With DFT-r2SCAN, we obtain for tetragonal InNb5 (space group #123) an imaginary part of the interband dielectric function at 3 eV of 16 and an imaginary part of the interband dielectric function at 5 eV of 15. Calculations on tetragonal CuMnHf2 (space group #123) with DFT-r2SCAN yield an imaginary part of the interband dielectric function at 3 eV of 10 and an imaginary part of the interband dielectric function at 5 eV of 11. With r2SCAN+rVV10, we obtain for orthorhombic W2NbTaS8 (space group #25) an imaginary part of the interband dielectric function at 3 eV of 9.3 and an imaginary part of the interband dielectric function at 5 eV of 9.4. With DFT-r2SCAN, we obtain for La2ScPt7P3 (space group I-4m2) an imaginary part of the interband dielectric function at 3 eV of 14 and an imaginary part of the interband dielectric function at 5 eV of 9.6.